Computed values

At the PBE+U level, CuInF4 (R-3m) (remark: doubtful) shows a density of electronic states g(E) within roughly 0.2 eV on either side of the Fermi level of 0.115 states/eV per atom.